Calculated properties

Calculations on ZrRhPdCu intermetallic (Pmmm) with DFT (r2SCAN) yield a volume of 15.1 Å³ per atom. Calculations on cesium actinium selenide (CsAcSe2) (R-3m) with hybrid DFT (HSE06) yield a calculated least direct gap of 3.39 eV, a calculated band gap with spin-orbit coupling of 3.01 eV and a calculated least direct gap with spin-orbit coupling of 3.15 eV. Calculations on BaZn2Al4 intermetallic (Cmmm) with DFT (r2SCAN) yield a bulk modulus of 56 GPa. Calculations on calcium ytterbium antimonide (Ca2YbSb2) (P-3m1) with r²SCAN+rVV10 yield an energy above hull of 87 meV/atom, a cohesive energy of 3.60 eV/atom, a density of 5.06 g/cm³ and a formation energy with spin-orbit coupling of -1.128 eV/atom.